Simulation summary

At the r2SCAN+U level, MgNi2O4 (#91) shows a net spin moment of 0.3 μ_B/atom.

According to DFT-r2SCAN, Ti4ON3 (#221) has a net spin moment of 0.0 μ_B/atom.